Simulation summary

rhombohedral ordered In₁.₅Ga₀.₅O₃ (space group #148), vacant indium site, in the growth that favours it most by r2SCAN with HSE06 band edges → defect formation energy at the valence band maximum (q = +1) 4.21 eV, defect formation energy at the valence band maximum (q = 0) 5.56 eV, defect formation energy at the valence band maximum (q = -2) 9.23 eV, defect formation energy at the valence band maximum (q = -3) 11.32 eV
orthorhombic CuYCaSe₂S(010) surface (space group #63), Ca termination above 2 Se, from the bulk band edges by r2SCAN meta-GGA → CBM depth below vacuum 2.25 eV
zinc-blende gallium monoarsenide, arsenic antisite on the gallium site complexed with a magnesium substitutional on gallium by HSE06 hybrid DFT → net spin magnetic moment m_s at defect charge +1 0 μ_B, net spin magnetic moment m_s at defect charge 0 1 μ_B, net spin magnetic moment m_s at defect charge -1 0 μ_B
orthorhombic Al₆Ru (space group #63) by r2SCAN meta-GGA → V/N 15.5 A^3/atom
RbLaF4 (space group Pnma), (001) surface, ending in Rb over F by r2SCAN meta-GGA → filled surface-state position with respect to the VB maximum 0.18 eV, isotropic surface stress f (tensile positive) 0.1 N/m
orthorhombic Sr₂BN₂Cl(101) surface (space group #62), Sr termination above N, Cl and B, from the bulk band edges by HSE06 hybrid DFT → CBM depth below vacuum -0.25 eV
orthorhombic Ti₂Ba₃O₇ (space group #42), nitrogen substitutional on oxygen, site 16e at 0.24 0.09 0.27 by r2SCAN with HSE06 band edges → free-to-bound emission linewidth at 300 K (electron capture in charge state 0) 0.65 eV
monoclinic WBa₂O₃F₄ (space group #9), vacant fluorine site, site 4a at 0.32 0.46 0.06 by DD-RSH-CAM (remark: further charges may be stable) → donor level (+/0) above E_v 5.99 eV, donor level (+/0) below E_c 1.42 eV